First-principles data

TiN (Fm-3m) (in compression along [111], other stresses relaxed) was studied in RPBE, where its compressive true stress σ<sub>true</sub> at 0.8% compressive strain equals 3.25 GPa, its compressive true stress σ<sub>true</sub> at 2% compressive strain equals 8.18 GPa, its compressive true stress σ<sub>true</sub> at 4% compressive strain equals 16.3 GPa, its compressive true stress σ<sub>true</sub> at 6% compressive strain equals 24.4 GPa, its compressive true stress σ<sub>true</sub> at 8% compressive strain equals 32.7 GPa and its compressive true stress σ<sub>true</sub> at 10% compressive strain equals 41.3 GPa.
Within DD-RSH-CAM, interstitial tungsten in tetragonal BaTiO<sub>3</sub> (#99) (remark: the perfect host is probably unstable at 0 K; the guest may have taken a host atom's site; this charge state isn't settled) is found to have a minimum W–O interatomic distance in charge state +6 of 1.78 Å, a minimum W–O interatomic distance in charge state +5 of 1.82 Å and a minimum W–O interatomic distance in charge state +3 of 1.84 Å.
Within DD-PBE0, the fluorine-on-oxygen substitutional defect in amorphous indium-gallium-zinc oxide (In:Ga:Zn molar ratio of 3:2:1) (at an O site originally bonded to Ga at 1.88 Å, Zn at 2.15 Å, In at 2.17 Å, Ga at 2.25 Å) (remark: a learned potential made the glass; not checked against measurements; one site in one model) is found to have a charge-state transition level (1+/1−) under the CBM of -0.05 eV.
O at the Σ5 (001) twist grain boundary in fcc Cu (one solute atom per 0.64 nm²) was studied in r2SCAN meta-GGA (remark: this method missed its lab check), where its energy change on moving the solute from an interstitial site in bulk Cu to the most stable segregation site equals -0.85 eV.
Within PBEsol on r2SCAN geometries, a lithium-for-copper substitution in CuAl<sub>2</sub> (#140) (rich limits set by the pure elements or spontaneous vacancies, ignoring other compounds) (remark: not checked against measurements) is found to have a defect formation energy of dissolved Li, Cu-rich chemical potentials, bulk Li reference of 0.65 eV and a defect formation energy of dissolved Li, Al-rich chemical potentials, bulk Li reference of 0.13 eV.
Interstitial nickel in As<sub>2</sub>Se<sub>3</sub> (#12) was studied in HSE06 hybrid DFT (remark: a lower state may be missing; a further charge may be stable; this method missed its lab check), where its highest stable charge state equals 2 e and its lowest charge state that is stable equals 0.00 e.
Within r2SCAN-D4//PBE0-D3(BJ), the gas-phase reaction Nb(NEt2)5 → Nb(NHEt)(NEt2)4 + C2H4 (remark: not checked against measurements) is found to have a heat of reaction at 298 K (ΔH, negative if exothermic) of 76.0 kJ mol⁻¹.
Within DD-PBE0, interstitial F in a-InGaZnO<sub>4</sub> cooled at a rate of 3 K ps⁻¹ (at a site where it rests at charge -1 as a fluoride ion, with F bonded to Zn at 2.01 Å, In at 2.10 Å, Zn at 2.44 Å, Fermi level at the conduction band minimum, against ½F2) (remark: a learned potential made the glass; not checked against measurements; one site in one model) is found to have a formation energy of the defect in the -1 charge state of -3.59 eV.
Within r2SCAN with a full core hole, an O atom (neighbours Ga at 1.83 Å (which has 4 O), Ga at 1.87 Å (4 O), In at 2.09 Å (5 O)) in amorphous InGaO_x (In/Ga = 1/1) (defect-free, quenched sample 3, 1 eV broadening, energy scale calibrated to ZnO's measured peak) (remark: such values missed their lab check; a learned potential made the glass) is found to have an O K-edge onset energy (σ = 0.25 Mb) of 532.74 eV, a center of gravity of the O K-edge absorption from 528 to 548 eV of 538.63 eV, an O K-edge XAS peak position (1st of 3 peaks) of 535.1 eV, an O K-edge photoabsorption peak location (no. 2 of 3) of 537.2 eV and an O K-edge XAS peak energy E<sub>peak</sub> (3rd of 3) of 546.7 eV.
Within r2SCAN+rVV10, HCl-treated amorphous HfO<sub>2</sub> with 0.8 HCl/nm² adsorbed on a surface that started with 6.7 OH/nm² (1.20 nm² cell) (remark: a rebuilt layer, which a real surface needn't reach; one patch of a glass that a learned potential made) is found to have a highest occupied state of the slab relative to the vacuum level of -6.02 eV and a vacuum-aligned CBM energy of the slab of -1.81 eV.
CH<sub>2</sub>CHC(ads) → CHCHC(ads) + H(ads) on Al-terminated Al<sub>3</sub>Ta(110) was studied in optB88-vdW//rev-vdW-DF2 (remark: not checked against measurements), where its ΔE of reaction with adsorbates at infinite separation equals 0.28 eV.
the gas-phase reaction ZnH(OSiMe3) → Zn + SiMe3(OH) was studied in PBE0-D3(BJ) (remark: not checked against measurements), where its heat of reaction at 298 K (ΔH, negative if exothermic) equals 46.4 kJ mol⁻¹ and its entropy of reaction at 298 K and 1 bar equals 108 J/(mol K).